We ran rev-vdW-DF2 on MoO2 adsorbed on Mo/N-terminated β-Mo2N(001) and found that its shortest Mo_ads–Mo_surf distance is 2.63 Å, its shortest O–Mo bond length between adsorbate and surface is 2.02 Å and its intramolecular Mo–O bond length of the adsorbed species is 1.87 Å.
When MoO(C2H4)Cl2 adsorbed on Mo(110) is calculated with rev-vdW-DF2, the shortest Mo_ads–Mo_surf distance is 2.49 Å, the shortest C–Mo bond length between adsorbate and surface is 2.23 Å, the shortest H–Mo bond length between adsorbate and surface is 2.07 Å, the shortest Cl–Mo bond length between adsorbate and surface is 2.60 Å, the shortest O–Mo bond length between adsorbate and surface is 2.08 Å and the intramolecular C–H bond length of the adsorbed species is 1.15 Å.